DFT results

Compound & Case & Functional & Remark & Result \\
\hline
hydroxylated wurtzite ZnO(0001), with 5.6 bridging OH per nm² & surface O atom (bonded to H and Zn, and to In of the adsorbate; donating an H bond to O; 0.6 Å above the adsorbate-free surface's top heavy atom) beside the adsorbed product of the step O-H* + In(NMe2)3 → O-In(NMe2)2* + HNMe2, coverage 0.92 per nm² & r2SCAN ΔSCF on r2SCAN+rVV10 geometries & its lab check passed, but had no case like this; the slab has an unscreened polarization field; the product may have lower forms & ΔBE_final(O 1s) vs. substrate peak 0.93 eV \\
amorphous Al2O3 on amorphous In3GaZn2O8 & O atom (bonded to 3 Al at 1.83 to 1.93 Å; 4.7 Å from the defect's centre; 4.0 Å into the amorphous Al2O3 from the interface) at an O vacancy (charge +2; 0.4 Å into the amorphous Al2O3 from the interface) in a stack & PBEsol ΔSCF on HSE06 geometries & atoms' shifts narrowly missed their lab check; one small model of the interface; includes a wider rearrangement of the stack & core-hole screening contribution to the O 1s shift with respect to the same atom in the absence of the defect -0.01 eV \\
4H-SiC(0001) with an overlayer of Al$_{2}$O$_{3}$ & O atom (bonded to 3 Al at 1.74 to 1.92 Å; 2.2 Å from the defect's centre; 5.0 Å into the amorphous Al2O3 from the interface at the Si face (0001) of 4H-SiC) at an O vacancy (charge +2; 5.3 Å into the amorphous Al2O3 from the interface at the C face (000-1) of 4H-SiC) in a stack & PBEsol ΔSCF on HSE06 geometries & atoms' shifts narrowly missed their lab check; one small model of the interface; includes a wider rearrangement of the stack & ΔBE(O 1s), final-state component, w.r.t. avg. BE inside defect-free a-Al$_{2}$O$_{3}$ -0.06 eV \\